DFT results

hydroxylated α-Al$_2$O$_3$(0001) surface with 15.3 bridging OH groups per nm², band of the rock of CH3 bonded to C (mixed with the twist of CH2 bonded to C and Zn; the higher in wavenumber of 2 such; one mode per cell) at the reacting site after the step O-SiMe3* + ZnEt2 → O-ZnEt* + SiMe3Et (earlier: SiMe3(NMe2) binds at O-H and loses NMe2 as HNMe2), 1.4 nm² cell | DFT-PBEsol (remark: not checked against measurements; another conformer than in r2SCAN+rVV10; the product may have lower forms; rough, from few k-points) | I$_{IR}$ per cell (in-plane, x + y): 4.0 km/mol
Ta (Im-3m), interstitial Fe | RPBE on r2SCAN geometries (remark: not checked against measurements) | Fe defect formation energy (reference: elemental bulk Fe): 2.67 eV
m-HfO$_2$, pair made of substitutional Sc on the Hf site and an O vacancy (ScHf–VO), charge +1, on the O site with 3 Hf at 2.04 to 2.14 Å | DFT (r2SCAN) | QTAIM charge of a single O atom 2.0 Å away from the defect centre: -1.31 e | QTAIM charge of a single O atom 2.1 Å away from the defect centre: -1.30 e | QTAIM charge of a single O atom 2.3 Å away from the defect centre: -1.35 e | QTAIM charge of a single O atom 2.4 Å away from the defect centre: -1.35 e | QTAIM charge of a single Hf atom 2.8 Å away from the defect centre: 2.61 e | QTAIM charge of a single O atom 2.9 Å away from the defect centre: -1.31 e
F-for-O substitution in amorphous Ga-Zn oxide with 1 Ga to every 1 Zn | DFT (r2SCAN) (remark: a learned potential made the glass; not checked against measurements) | site-to-site spread (1σ) in the reaction energy of filling V_O from ½F$_2$ (empty q = 0, filled q = +1, E$_F$ at the CBM): 0.36 eV | site-to-site spread (1σ) in the reaction energy of filling V_O from ½F$_2$ (empty q = +2, filled q = +1, E$_F$ at the CBM): 0.48 eV
reaction SiH$_3$CH$_3$* → SiH$_2$CH$_3$* + H* on Si-terminated CoSi$_2$(111) precovered with 1.3 iPr-amd per nm², 1.49 nm² cell, iPr-amd: N,N'-diisopropylacetamidinate | rev-vdW-DF2 (remark: this method missed its lab check on clean surfaces' barriers; the clean surface's cell may differ in width; it binds differently on the clean surface) | coverage-induced shift of the transition-state energy from its clean-surface value, both relative to the gas phase: 0.32 eV
amorphous In-Zn-O with In:Zn = 5:1, O atom (bonded to 3 In and 1 Zn at 2.00 to 2.33 Å), defect-free, quenched sample 6 | HSE06 on r2SCAN geometries (remark: such values missed their lab check; a learned potential made the glass) | ¹⁷O quadrupolar coupling constant C_Q: 4.04 MHz
F-decorated V_O near the interface between the (001) face of monoclinic HfO$_2$ and amorphous SiO$_2$, 0.6 Å into the amorphous SiO2 from interface 1 | HISS (remark: one site in one model; a metastable level in HSE06; the same calculation in HSE06 missed its lab check) | (+1/0) charge transition level above the VBM of monoclinic HfO$_2$: 6.07 eV
elementary step CHCNH$_2$* → CHCNH* + H* on the Al/Cu-terminated θ-CuAl$_2$(101) surface | rev-vdW-DF2 (remark: the surface itself rearranges) | d(N–H) at the transition state for the bond being cleaved: 1.56 Å | magnitude of the imaginary vibrational wavenumber at the saddle point, slab kept rigid: 1151 cm-1 | Q$_{ads}$^TS (Bader, net): -1.96 e | zero-point vibrational energy correction to the forward reaction barrier: -0.22 eV
(101) surface of α-cristobalite SiO$_2$ with a single-silanol density of 4.9 nm⁻², etch step (*CH2)SiF3 + HF(g) → *CH3 + SiF4(g) (HF breaking the last Si-C back bond), 1.63 nm² cell | HSE06-D3(BJ)//r2SCAN+rVV10 | lowest unoccupied energy level of the slab relative to vacuum after the reaction step and removal of any gaseous product: -1.27 eV
a single In adatom at an A step (with a square microfacet) of Co(0001) | r2SCAN+rVV10 (remark: this method missed its lab check on metal adatoms) | adatom adsorption energy at the lower step edge, referenced to the isolated atom (negative if bound): -3.638 eV
bare Ni(111), ordered monolayer of the carboxylic acid C13H10O2 (R-COOH → RCOO* + ½ H2, R = biphenyl-4-yl), 4.81 molecules per nm², 2 per cell | optB88-vdW on rev-vdW-DF2 geometries (remark: this kind of calculation missed its lab check; such changes were mostly too negative; noisy by about 0.05 eV) | work function shift ΔΦ on coating: -1.72 eV
m-ZrO$_2$, pair made of substitutional Ca on the Zr site and substitutional Cl on the O site (CaZr–ClO), charge -2, spin 1/2, on the O site with 3 Zr at a mean 2.09 Å, about C1 symmetry, nucleus: Zr with 6 O at 2.05 to 2.29 Å and 1 Cl at 2.47 Å, with the most spin | hybrid DFT (HSE06) | Voronoi spin population of the atom: 0.394 electrons | site-projected net spin of s character (PAW sphere): 0.030 electrons | atomic d spin population ρ$_d$ (PAW sphere): 0.288 electrons | f-electron spin density integrated over the atomic PAW sphere: 0.001 electrons